Simulation summary

HISS run on an O vacancy with added H and F near the interface of SiO2 on Si0.75Ge0.25(001) strained to Si, 0.3 Å into the Si0.75Ge0.25 from interface 1 (remark: one site in one model; a metastable level in HSE06; the same calculation in HSE06 missed its lab check) finished: (+2/+1) charge transition level above the VBM of Si0.75Ge0.25 = 0.66 eV